Simulation summary

r2SCAN on HSE06 geometries gives the Pt_Si defect in β-silicon nitride (charge -3, spin 1/2, about C1 symmetry, nucleus: N with 3 Si at 1.72 to 1.77 Å, 3.13 Å from the atom with the most spin) a ¹⁴N nuclear quadrupole coupling constant of -2.21 MHz and a ∫(ρ↑ − ρ↓) dV over the atom's Voronoi cell of 0.041 electrons.
r2SCAN on HSE06 geometries gives a N_O-H_i pair in bixbyite indium oxide in Ia-3 (charge +1, spin 1/2, about C1 symmetry, nucleus: N with 4 In at 2.15 to 2.55 Å, part of the defect and with the most spin) (remark: this charge is never the stable one) a ¹⁴N nuclear quadrupole coupling constant of 4.73 MHz and a ∫(ρ↑ − ρ↓) dV over the atom's Voronoi cell of 0.821 electrons.
PBEsol on HSE06 geometries gives Mg on Al's site in wurtzite AlN in P63mc (charge 0, spin 1/2, about C3v symmetry, nucleus: N with 3 Al at 1.84 to 1.88 Å and 1 Mg at 1.99 Å, 3.33 Å from the atom with the most spin, mean of 3 alike) (remark: the sign means little, as η is near 1) a ¹⁴N nuclear quadrupole coupling constant of -0.56 MHz.
r2SCAN on HSE06 geometries gives a vacancy of N next to interstitial H in h-BN in P63/mmc (at the measured lattice, charge -1, spin 1/2, about Cs symmetry, nucleus: N with 3 B at 1.44 to 1.45 Å, 3.28 Å from the atom with the most spin, mean of 2 alike) a ¹⁴N nuclear quadrupole coupling constant of -0.12 MHz and a ∫(ρ↑ − ρ↓) dV over the atom's Voronoi cell of 0.011 electrons.
r2SCAN on HSE06 geometries predicts that a N_O-V_Al pair in sapphire (alumina) (charge -1, spin 1/2, about C1 symmetry, nucleus: N with 1 O at 1.42 Å and 2 Al at 2.00 to 2.01 Å, part of the defect and with the most spin) has a ¹⁴N nuclear quadrupole coupling constant of -7.49 MHz and a ∫(ρ↑ − ρ↓) dV over the atom's Voronoi cell of 0.824 electrons.
r2SCAN on HSE06 geometries gives a F_O-V_Si pair in sinoite (disilicon dinitride oxide) (charge -2, spin 1/2, about C1 symmetry, nucleus: N with 2 Si at 1.62 to 1.63 Å, 3.0 Å from the atom with the most spin) a ¹⁴N nuclear quadrupole coupling constant of -1.13 MHz and a ∫(ρ↑ − ρ↓) dV over the atom's Voronoi cell of 0.090 electrons.
r2SCAN on HSE06 geometries gives an Al_Hf-N_O pair in monoclinic hafnium oxide in P21/c (charge -1, spin 1/2, on the O site with 3 Hf at a mean 2.08 Å, about C1 symmetry, nucleus: N with 1 Al at 1.99 Å and 2 Hf at 2.17 to 2.20 Å, part of the defect and with the most spin) (remark: this charge is never the stable one) a ¹⁴N nuclear quadrupole coupling constant of 6.09 MHz and a ∫(ρ↑ − ρ↓) dV over the atom's Voronoi cell of 0.865 electrons.
r2SCAN on HSE06 geometries predicts that the Ge_N defect in gallium nitride (charge +1, spin 1, about C3v symmetry, nucleus: N with 4 Ga at 1.92 to 1.97 Å, 3.24 Å from the atom with the most spin, mean of 6 alike) has a ¹⁴N nuclear quadrupole coupling constant of 0.36 MHz and a ∫(ρ↑ − ρ↓) dV over the atom's Voronoi cell of 0.088 electrons.
r2SCAN on HSE06 geometries predicts that a N_O-V_O pair in IGZO in P2/m (Ga and Zn ordered in rows, charge 0, spin 1/2, on the O site with 2 Ga and 2 Zn at a mean 1.99 Å and the O site with 2 Ga and 2 Zn at a mean 2.03 Å, about C1 symmetry, nucleus: N with 2 Ga at 1.86 to 1.92 Å and 2 Zn at 1.98 to 2.00 Å, part of the defect, 3.77 Å from the atom with the most spin) (remark: this charge is never the stable one) has a ¹⁴N nuclear quadrupole coupling constant of 1.07 MHz and a ∫(ρ↑ − ρ↓) dV over the atom's Voronoi cell of 0.061 electrons.
r2SCAN on HSE06 geometries predicts that a N_C-N_i pair in 4H-silicon carbide in P63mc (4H polytype, charge +1, spin 1/2, on the quasi-cubic site of C, about Cs symmetry, nucleus: N with 4 Si at 1.85 to 1.92 Å, part of the defect, 3.78 Å from the atom with the most spin) has a ¹⁴N nuclear quadrupole coupling constant of -1.00 MHz and a ∫(ρ↑ − ρ↓) dV over the atom's Voronoi cell of 0.012 electrons.
r2SCAN on HSE06 geometries gives N on O's site next to a vacancy of Zn in wurtzite ZnO in P63mc (charge 0, spin 1/2, about C1 symmetry, nucleus: N with 1 O at 1.37 Å and 2 Zn at 1.99 Å, part of the defect and with the most spin) (remark: this charge is never the stable one) a ¹⁴N nuclear quadrupole coupling constant of -5.52 MHz and a ∫(ρ↑ − ρ↓) dV over the atom's Voronoi cell of 0.696 electrons.